Calculated properties

crystal; space group; case; functional; remark; result
IGZO; P2/m; Zn-on-Ga antisite next to a Ga-site vacancy, cation-ordered structure, total magnetic moment 0 μB for q = -2 and 1 μB for q = -3, metastable configuration at q = -2; DD-r2SCAN; "one charge is never the lowest (negative U); may be a broken-symmetry spin state; the pair isn't bound at some charges"; "configuration-coordinate difference ΔQ between the q = -2 and q = -3 equilibrium geometries 4.52 amu^½ Å; largest atom displacement on changing charge state, -2/-3 0.32 Å"
PZT 50/50; R3m; Fe interstitial defect; hybrid DFT (HSE06); "a lower state may be missing; a further charge may be stable; a charge may not be stable; this method missed its lab check"; upper limit of the stable charge-state range 5 e
HfZrO4; P-1; Be on Hf's site, an ordered alloy; hybrid DFT (HSE06); this charge state isn't settled; "nearest-neighbour distance d_NN of Be (neighbour: O), charge +2 1.64 Å; Δr(Be) from the lattice site, q = +2 0.92 Å; nearest-neighbour distance d_NN of Be (neighbour: O), charge +1 1.58 Å; Δr(Be) from the lattice site, q = +1 1.00 Å; nearest-neighbour distance d_NN of Be (neighbour: O), charge -2 1.54 Å; Δr(Be) from the lattice site, q = -2 1.05 Å"
niobium disilicide; P6222; V_Nb–H complex, hydrogen with 2 Si and 1 Nb in its coordination shell; r2SCAN+rVV10 on rescaled r2SCAN geometries; not checked against measurements; "E_b of interstitial H to the vacancy (no ZPE, E_b > 0 for attraction) 0.50 eV; zero-point-corrected vacancy binding energy E_bind of interstitial H (ZPE from r2SCAN, positive when binding is favorable) 0.52 eV"
the transition state in the aqueous cleavage of the Ge-H bond of GeH3-H by acid hydrolysis with H3O⁺; -; "3 further explicit waters, etchant at 1 mol/L, direct path with no adduct; at this point: Ge-O forms, Ge-H breaks and 2 H transfers"; ωB97M-V/SMD//B3LYP-D4; -; "WBI(Ge–H_leaving) 0.40; partial charge on the central Ge from IAO population analysis 0.64 e; IAO atomic charge on the departing H atom -0.15 e; forming-bond Ge–O Wiberg index 0.26"
abstraction Ti(CH3)Cl3(g) + Cl(g) → Ti(CH2)Cl3(g) + HCl(g); -; -; PW6B95-D3(BJ)//ωB97X-D3(BJ); the same calculation in ωB97M-V missed its lab check on transition metals' reaction enthalpies; ΔH_rxn at 298 K -16.8 kJ mol⁻¹
the aqueous cleavage of the Si-N bond of Si(CH3)3-NHSiH3 (a cluster model of SiCN) by two HF; -; 3 further explicit waters, etchant at 1 mol/L, its parts already together, associative path; ωB97M-V/C-PCM//B3LYP-D4; "this method missed its lab check; in ωB97M-V/SMD it lies below a neighboring minimum, so is no barrier from that side"; ΔG of TS2 vs. separated reactants (Si–N cleavage, 25 °C) 21.0 kJ mol⁻¹
(0001)-oriented β-Si3N4 with surface concentrations of 6.0 × 10¹⁴ NH2/cm² and 6.0 × 10¹⁴ NH/cm²; -; "Co atom (in a molecule with no bond to the surface; bonded to 5 C and Co; one of 2 alike) of intact adsorbed dicobalt hexacarbonyl tert-butylacetylene, adsorbed at an areal density of 0.67/nm²"; r2SCAN ΔSCF on r2SCAN+rVV10 geometries; "its lab check passed, but had no case like this; its calibration, in a metal, may not carry over; less sure, as electrons probably drifted into a level that the hole pulls down; less sure for a transition metal in a compound"; E_B(Co 2p3/2) (adsorbate-free surface E_vac = 0, calibrated to one experimental line) 785.86 eV
single Co adatom on clean NiAl(110); -; -; RPBE; the same calculation in r2SCAN+rVV10 missed its lab check on metal adatoms; energy change on adsorbing an isolated atom on the surface (negative if bound) -2.949 eV
α-cristobalite SiO2(101) with a single-silanol density of 4.9 nm⁻²; -; band of the Si-O stretch of OH bonded to Hf and Si (one mode per cell) at the reacting site before the step O-HfCl3* + iPrOH → O-HfCl2(OiPr)* + HCl (earlier: HfCl4 binds at O-H and loses Cl as HCl), A_cell = 1.6 nm²; rev-vdW-DF2; -; mean internuclear distance r of the bonds taking part in the stretch 1.688 Å
rock salt Al0.75Sc0.25N with Zn on 4.17% of the cation sites and Si on 4.17% of the cation sites; -; stress-free, one quasi-random Al32Sc12Si2Zn2N48 cell; r2SCAN+rVV10; -; "effective coordination number of Al 5.8; d_mean(Al), bond length 2.053 Å; effective coordination number of Sc 5.9; d_mean(Sc), bond length 2.154 Å; effective coordination number of Zn 5.8; d_mean(Zn), bond length 2.167 Å"
GaN (P63mc) at a doping level of 1.2×10²¹ cm⁻³ (2.78% substitution of N by Sn); -; non-SOC calculation, ordered array of neutral impurities, host at its undoped r2SCAN lattice constants; HSE06 on r2SCAN geometries; not checked against measurements; "CBM weight on Sn 1.0 %; CBM exchange splitting ΔE_ex (minority − majority) 0.013 eV"
interstitial hydrogen near the interface of an Al2O3 layer on As-terminated GaAs(001); -; in GaAs, 1.0 Å from interface 2 (lower As-terminated GaAs(001) face/Al2O3), bonded to 1 As for q = +1 and 1 As for q = -1; TASK; "one site in one model; shallow levels aren't counted"; "equilibrium trap charge state with the Fermi level at E_v of GaAs 1 e; stable charge q at the GaAs conduction-band edge Fermi level position -1 e"
Zr substituting for Si near the interface of orthorhombic-phase Hf0.5Zr0.5O2(100) on amorphous SiO2; -; 4-coordinated site (all O) in amorphous SiO2, 1.5 Å away from interface 1; TASK; "one site in one model; one charge is only metastable; the same calculation in HSE06 missed its lab check"; thermodynamic transition level (-1/-2) with respect to the valence band maximum of orthorhombic Hf0.5Zr0.5O2 5.54 eV
cubic aluminium phosphide; -; Ta on the Al site, defects of charge +2 at 1 × 10²⁰ cm⁻³, no scattering by free electrons or holes; PBEsol (partly with r2SCAN force constants) + T-matrix and Boltzmann transport; "the same calculation in r2SCAN missed its lab check on dopants that give free carriers; from a small supercell, whose images affect the defect strongly"; lattice thermal conductivity κ_L at 300 K in the mass-only approximation for defect scattering 34.0 W/(m·K)
reaction MoF5(g) + 5/4 SiHCl3(g) + 5/4 H2(g) → Mo(s) + 5/4 SiF4(g) + 15/4 HCl(g); -; -; r2SCAN+rVV10//rev-vdW-DF2; this method missed its lab check, putting depositions too far uphill; "electronic contribution to the reaction energy -2.90 eV; Gibbs free energy of reaction at 200 °C and 1 bar partial pressure of each gas -3.60 eV; Gibbs free energy of reaction at 300 °C and 1 bar partial pressure of each gas -3.75 eV; Gibbs free energy of reaction at 400 °C and 1 bar partial pressure of each gas -3.90 eV"
V_Ga near the interface of Al2SiO5 with the (0001) face of GaN; -; d = 1.5 Å from interface 2 into GaN, (000-1) N-face of GaN abutting Al2SiO5, NN: 4 N; hybrid DFT (HSE06); "one site in one model; the defect moves or rebonds away from this site; includes a wider rearrangement of the stack; not converged with the cell's size; this method missed its lab check"; "defect effective U parameter centered on charge state +3 0.82 eV; defect effective U parameter centered on charge state +2 0.47 eV"
single Co adatom on monolayer h-BN under 3% of biaxial tension; -; -; transition-state theory on rev-vdW-DF2 with r2SCAN+rVV10's prefactor; "the same calculation in r2SCAN+rVV10 missed its lab check on barriers; a closer site of lower spin may have been missed; only a scale, as the barrier is under 3 kT"; "hopping rate per path in the easiest direction at 250 °C 1.8e+11 s⁻¹; hopping rate per path in the easiest direction at 400 °C 3.4e+11 s⁻¹"
Ni2Al3; P-3m1; freestanding [0001]-oriented nanowire, 1.19 nm in diameter,, 40 atoms per unit cell, composition Al24Ni16, T = 300 K, transport along the wire axis; DFT (r2SCAN); not checked against measurements; "G_ball (ΔE_F = -0.2 eV) 9.37 G₀; G_ball (ΔE_F = -0.1 eV) 8.72 G₀; G_ball (ΔE_F = +0.1 eV) 9.61 G₀; G_ball (ΔE_F = +0.2 eV) 9.32 G₀"
Al; Fm-3m; Ar trapped at a vacancy, Ar next to 12 Al; DFT (r2SCAN); -; "Bader charge on Ar -0.32 e; Bader atomic volume of argon 17.6 Å^3"
gaseous ZnEt(NiPr2); -; name: (diisopropylamido)(ethyl)zinc; G0W0@ωB97X-D3(BJ)//ωB97X-D3(BJ); not checked against measurements; "electron binding energy of occupied level 14, numbered downward from the highest with degenerate levels taken together 15.1 eV; electron binding energy of occupied level 15, numbered downward from the highest with degenerate levels taken together 15.5 eV; electron binding energy of occupied level 16, numbered downward from the highest with degenerate levels taken together 15.8 eV; electron binding energy of occupied level 17, numbered downward from the highest with degenerate levels taken together 16.3 eV; electron binding energy of occupied level 18, numbered downward from the highest with degenerate levels taken together 16.3 eV; electron binding energy of occupied level 19, numbered downward from the highest with degenerate levels taken together 16.6 eV"
hafnium monocarbide; Fm-3m; Ag diffusion by exchange with a vacancy, occupying the C lattice site, associated with a missing C atom; DFT (r2SCAN); "not checked against measurements; activation energies built on it missed their lab check"; "E_m (3D) 3.92 eV; highest transition-state energy among the impurity hops, referenced to the ground-state impurity–vacancy complex 2.20 eV"
amorphous phase of In-Ga-Zn-O with 1:1:2 cation stoichiometry; -; "O atom (bonded to 1 In, 1 Ga and 1 Zn; 2.75 Å from the defect) at interstitial H (charge +1; as a hydroxyl; nearest metals Zn at 2.3 Å, Zn at 2.4 Å, Ga at 2.8 Å, Zn at 3.1 Å and Ga at 3.2 Å)"; HSE06 on r2SCAN geometries; "such values missed their lab check; a learned potential made the glass"; nuclear quadrupole coupling constant C_Q of ¹⁷O 5.93 MHz
β-gallium(III) oxide; C2/m; S on the O site next to S on the O site, charge +1, spin 1/2, on the O site with 3 Ga at a mean 1.91 Å and the O site with 3 Ga at a mean 1.91 Å, about Ci symmetry, nucleus: Ga with 5 O at 1.93 to 2.09 Å and 1 S at 2.36 Å, 2.36 Å from the atom with the most spin, mean of 2 alike; DD-PBE0 on HSE06 geometries; "this charge is never the stable one; the isotropic part lacks core polarization"; "Fermi contact term for ⁶⁹Ga 198 MHz; ⁶⁹Ga anisotropic hyperfine parameter b (A∥ = a + 2b) 16.0 MHz"
wurtzite Al0.67Sc0.33N(0001) capacitor with Ru(0001) electrodes under short-circuit boundary conditions; -; 8 cation planes thick, ordered alloy with zigzag chains of the rarer cation, hcp Ru strained to fit the film, abrupt single-domain model, with 1 N added for each outermost cation at its top interface, at the top electrode; PBEsol on r2SCAN+rVV10 geometries; "the same calculation in r2SCAN+rVV10 missed its lab check; includes any change in the interface's bonding"; n-type SBH difference between polarization states (away from minus toward the electrode) 0.41 eV
aqueous ligand substitution [Sb(OH)6]⁻ + C2H4O2 → [Sb(C2H3O2)(OH)5]⁻ + H2O; -; ligand, in any protonation state: acetate; ωB97M-V/SMD//B3LYP-D4 with 12 explicit outer waters; not checked against measurements, and ωB97M-V/SMD's mean absolute error on binding constants is 2.5 log units; "log K at 25 °C 2.2; standard Gibbs free energy of reaction at 25 °C -12.6 kJ mol⁻¹"
(Zn, Zr)-codoped Al0.75Sc0.25N in the rocksalt structure (8.33% and 8.33% of cation sites, respectively); -; cell and ions relaxed to zero stress, single Al28Sc12Zr4Zn4N48 SQS cell; HSE06 on r2SCAN+rVV10 geometries; this method missed its lab check; calculated band gap (counting any defect levels) 1.65 eV
Sc adatom on a free-standing 1T-PtS2 monolayer containing a single top-layer S vacancy; -; -; RPBE on r2SCAN+rVV10 geometries; "not checked against measurements; at its deepest site the atom has taken the place of one Pt, which it pushed off; a lower state that displaces an atom of the sheet isn't counted"; through-sheet diffusion barrier from the deepest site 2.24 eV
zinc-blende ZnS; -; H interstitial defect next to a H interstitial defect, charge 0, atom: Zn with 4 S at 2.32 to 2.34 Å, 4.4 Å from the defect; HSE06 ΔSCF on r2SCAN geometries; such values missed their lab check, which had only other elements; Zn 2p core-electron binding energy shift (ΔCEBE) relative to the pristine lattice -0.03 eV
amorphous In-Ga-Zn oxide (In:Ga:Zn = 3:1:1); -; "O atom (neighbours Ga at 1.87 Å (which has 5 O), Zn at 1.91 Å (4 O), In at 2.07 Å (6 O); 2.4 Å from the defect) at an O vacancy holding one H (charge +1; as H on metal; the missing O was bonded to 1 In and 2 Ga; nearest metals Ga at 1.9 Å, Ga at 2.2 Å, In at 2.8 Å, In at 3.4 Å and In at 3.5 Å)"; LAK ΔSCF on r2SCAN geometries; "not checked against measurements; a learned potential made the glass; without the cell's charged background, about 0.2 eV higher per unit of positive charge"; XPS chemical shift ΔE_b of the O 1s level relative to its mean in the defect-free film -0.33 eV
C-type yttria; -; Hf on the Y site next to a H interstitial defect, charge -1, spin 1/2, on the Y site with 6 O at a mean 2.28 Å, about C1 symmetry, nucleus: Hf with 6 O at 2.06 to 2.14 Å, part of the defect, 3.52 Å from the atom with the most spin; PBEsol on HSE06 geometries; -; spin density integrated over the atom's Voronoi cell 0.005 electrons
aqueous conversion of [Ru(C2H6O7P2)(H2O)4] (octahedral, singlet, ligand bound by 2 phosphoryl O, protonated at alcohol O and phosphoryl O ×2) to [Ru(C2H6O7P2)(H2O)5] (octahedral, singlet, ligand bound by 1 phosphoryl O, protonated at alcohol O and phosphoryl O ×2); -; "balanced by liquid water; ligand, in any protonation state: 1-hydroxyethane-1,1-diphosphonate"; PBE0-D3(BJ)/SMD//B3LYP-D4 with no outer waters; not checked against measurements; Gibbs energy change under standard-state conditions at 25 °C 3.4 kJ mol⁻¹